Simulation summary

At the ωB97X-D3(BJ) level, the transition state of the gas-phase protolysis MoO2Br2 + (CH3)2NNH2 → MoO2(CH3N(CH3)NH)Br + HBr (singlet path) shows an abs(ν_imag) of 67 1/cm and an overall charge on the first reactant's atoms by Hirshfeld (stockholder) partitioning of -0.43 e.
At the ωB97X-D3(BJ) level, the transition state of the gas-phase reaction Ru(tmm)(CO)2 + Si(OH)(NH2)3 → RuH(OSi(NH2)3)(tmm)(CO)2 (triplet path; second reactant: a molecular model of a silanol on nitride; surface modeled: silicon nitride; tmm: trimethylenemethane) shows an abs(ν_imag) of 1069 1/cm, a Ru–N bond length (additional bond between the reactants) of 2.19 Å, a bond order (Mayer) of the additional Ru···N bonding interaction between the reactants of 0.37, an overall charge on the first reactant's atoms by Hirshfeld (stockholder) partitioning of 0.04 e and a net spin population (α − β) on the first reactant moiety of 1.53.
According to ωB97X-D3(BJ), the transition state of the gas-phase protolysis HfF4 + HCl → HfClF3 + HF (singlet path) has an abs(ν_imag) of 434 1/cm and an overall charge on the first reactant's atoms by Hirshfeld (stockholder) partitioning of -0.04 e.
According to ωB97X-D3(BJ), the TS of the ligand exchange SnCl4(g) + SiH2Cl2(g) → SnHCl3(g) + SiHCl3(g) (singlet path) has an abs(ν_imag) of 120 1/cm, a Sn–Si bond length (additional bond between the reactants) of 3.16 Å, a bond order (Mayer) of the additional Sn···Si bonding interaction between the reactants of 0.15 and an overall charge on the first reactant's atoms by Hirshfeld (stockholder) partitioning of 0.05 e.
According to ωB97X-D3(BJ), the transition state of the gas-phase oxidative addition Ir(MeCp) + H2O → IrH(MeCp)(OH) (singlet path) has an abs(ν_imag) of 1148 1/cm and an overall charge on the first reactant's atoms by Hirshfeld (stockholder) partitioning of 0.01 e.
At the ωB97X-D3(BJ) level, the transition state of the gas-phase silylation CuCl + Si2Cl6 → Cu(SiCl3) + SiCl4 (singlet path) shows an abs(ν_imag) of 96 1/cm, a Cu–Si bond length (additional bond between the reactants) of 2.29 Å, a bond order (Mayer) of the additional Cu···Si bonding interaction between the reactants of 0.59 and an overall charge on the first reactant's atoms by Hirshfeld (stockholder) partitioning of 0.14 e.
According to ωB97X-D3(BJ), the transition state of the gas-phase reaction Ru(dmbd)(CO)2 + Si(OH)(NH2)3 → RuH(OSi(NH2)3)(dmbd)(CO)2 (singlet path; second reactant: a molecular model of a silanol on nitride; surface modeled: silicon nitride; dmbd: 2,3-dimethylbutadiene) has an abs(ν_imag) of 1204 1/cm and an overall charge on the first reactant's atoms by Hirshfeld (stockholder) partitioning of 0.25 e.
According to ωB97X-D3(BJ), the TS of the ligand exchange Si(OCH3)4(g) + AlH3(g) → SiH(OCH3)3(g) + AlH2(CH3O)(g) (singlet path) has an abs(ν_imag) of 118 1/cm, a Si–Al bond length (additional bond between the reactants) of 2.86 Å, a bond order (Mayer) of the additional Si···Al bonding interaction between the reactants of 0.16 and an overall charge on the first reactant's atoms by Hirshfeld (stockholder) partitioning of -0.03 e.
At the ωB97X-D3(BJ) level, the TS of the addition channel leading to CrO(CH3O)(OH)Cl2 in the gas-phase reaction of CrO2Cl2 with CH3OH (singlet path) shows an abs(ν_imag) of 1155 1/cm and an overall charge on the first reactant's atoms by Hirshfeld (stockholder) partitioning of -0.03 e.
At the ωB97X-D3(BJ) level, the transition state of the gas-phase reaction Ru(chd)(CO)2 + C6H5OH → RuH(OC6H5)(chd)(CO)2 (singlet path; second reactant: a molecular model of a phenolic hydroxyl; surface modeled: an oxidised carbon mask, or a resist; chd: 1,3-cyclohexadiene) shows an abs(ν_imag) of 1159 1/cm and an overall charge on the first reactant's atoms by Hirshfeld (stockholder) partitioning of 0.26 e.
At the ωB97X-D3(BJ) level, the transition state of the gas-phase abstraction NbF5 + H → NbF4 + HF (doublet path) shows an abs(ν_imag) of 707 1/cm, a Nb–H bond length (additional bond between the reactants) of 1.94 Å, a bond order (Mayer) of the additional Nb···H bonding interaction between the reactants of 0.51, an overall charge on the first reactant's atoms by Hirshfeld (stockholder) partitioning of -0.08 e and a net spin population (α − β) on the first reactant moiety of 0.64.
According to ωB97X-D3(BJ), the transition state of the gas-phase silylation Ir(CH2CHCH2)(CO)3 + Si2H6 → Ir(SiH3)(CO)3 + SiH3CH2CHCH2 (singlet path, step 2 of 2) has an abs(ν_imag) of 322 1/cm, an Ir–Si bond length (additional bond between the reactants) of 2.59 Å, a bond order (Mayer) of the additional Ir···Si bonding interaction between the reactants of 0.38 and an overall charge on the first reactant's atoms by Hirshfeld (stockholder) partitioning of 0.13 e.